Crystal	Symmetry	Functional	Remark	Lowest optical phonon at the zone centre (negative if imaginary) [cm⁻¹]
CsOsF6 (cesium hexafluoroosmate(V))	R-3m	LDA	-	-86.91
SrMnZnP	P4/nmm	PET-OMat-S (machine-learned potential)	-	34.99
VMnFeZn	F-43m	GGA-PBEsol	doubtful	228.3
Ta2NbAl5	I4/mmm	PET-OMAD-S (machine-learned potential)	-	107.2